Calculated properties

[HSE06 ΔSCF on r²SCAN geometries] 4H-silicon carbide in P6_3mc, F–Ti complex (FC–TiSi), 4H polytype, charge +1, on the C site with 4 Si at 1.88 to 1.90 Å and the Si site with 4 C at 1.88 to 1.89 Å, atom: F with 2 Si at 1.85 Å and 1 Ti at 2.14 Å, part of the defect (remark: such values missed their lab check, which had only other elements): F 1s core-level binding energy shift relative to substitutional F on the C site in charge state +1 = 0.48 eV